First-principles data

With PBE, we obtain for the (001) surface plane of S in Pm-3m, No. 221 (thickness t = 10.2 Å) (remark: doubtful: the cells may differ in a second way, such as a distortion that only some of them made, so their differences needn't come from the stated change) a vacuum work function of 5.9 eV. Measurements on S (Fddd) find a work function of 5.4 eV. Calculations on a nanosheet of ScInNb2S4Se4 in Cm, No. 8 (number of layers: 1) with PBE+D3(BJ) yield a vacuum work function of 5.5 eV. With rev-vdW-DF2, we obtain for a nanosheet of Janus PtSSe in P3m1, No. 156 (number of layers: 5) (remark: doubtful) a vacuum work function of 4.5 eV. Calculations on a (10-10)-oriented film of SnCu (roughly 7 Å in thickness, outermost Sn sites occupied by Bi) with MS2 yield a vacuum work function of 4.5 eV. Calculations on the (110) surface plane of Ti2CoAl3 in P4mm, No. 99 (thickness t = 8.2 Å) with PBEsol yield a vacuum work function of 4.2 eV. With PBE, we obtain for the (110) surface plane of TiZrC2 in P4/mmm, No. 123 (thickness t = 11.4 Å) a vacuum work function of 4.1 eV. With PBE, we obtain for the (001) surface of C54 TiSi2 in Fddd (12.8 Å film) a vacuum work function of 3.7 eV. In the lab, TiSi2 (Fddd) shows a work function of 3.95 eV. Calculations on a (001) film of Rh2Al9 (about 9 Å thick, with Pt for the outermost Al) with LDA yield a vacuum work function of 4.7 eV. With PBE, we obtain for the (100) surface of NbCr3C4 in C2/m (4.8 Å film) a vacuum work function of 3.8 eV. With PBE, we obtain for the (11-20) surface plane of NbTiN2 in P3m1, No. 156 (thickness t = 8.0 Å) a vacuum work function of 3.5 eV. Calculations on the (0001) surface plane of Te in P3_121, No. 152 (thickness t = 10.0 Å) with r2SCAN yield a vacuum work function of 4.6 eV. Experimentally, Te (P3121) has a work function of 4.73 eV (thermal work function). With PBE, we obtain for the (110) surface of NiCuAl2 in P4/mmm (4.1 Å film) a vacuum work function of 4.7 eV. With PBEsol, we obtain for the (10-10) surface plane of Mg5Ge in R32, No. 155 (thickness t = 4.7 Å) a vacuum work function of 3.7 eV. Calculations on a (11-20) film of BaSn5 (about 8 Å thick, with Au for the outermost Sn) with PBEsol yield a vacuum work function of 3.8 eV. Calculations on the (100) surface of Co2ZrSi2 in I4/mmm (7.4 Å film) with PBE yield a vacuum work function of 4.5 eV. Calculations on the (11-20) surface plane of hcp Re in P6_3/mmc, No. 194 (thickness t = 4.1 Å) with PBEsol yield a vacuum work function of 4.5 eV. Experiment gives the (11-20) surface of Re (P63/mmc) a work function of 5.08 eV (single crystal, (11-20) face, clean surface, field emission). With r2SCAN, we obtain for the (010) surface of TaW in Cmmm (9.3 Å film) a vacuum work function of 4.8 eV. Calculations on the (110) surface plane of WGeSi in I4mm, No. 107 (thickness t = 9.2 Å) with PBEsol yield a vacuum work function of 4.4 eV. Calculations on the (11-20) surface of Ti4CrFe2Ni in R3m (4.2 Å film) with PBE (remark: doubtful) yield a vacuum work function of 4.2 eV. With PBE, we obtain for the (111) surface plane of VIr3 in Pm-3m, No. 221 (thickness t = 6.6 Å) a vacuum work function of 5.1 eV. Calculations on a sheet of WMoTe2S2 with rSCAN yield a vacuum work function of 5.0 eV. With PBE, we obtain for the (11-20) surface of AuAg in R-3m (8.8 Å film) a vacuum work function of 4.5 eV. Calculations on the (010) surface of CuAl3 in C2/m (5.6 Å film) with PBE yield a vacuum work function of 4.1 eV. Calculations on the (110) surface plane of PbGe in F-43m, No. 216 (thickness t = 13.7 Å) with r2SCAN yield a vacuum work function of 4.5 eV.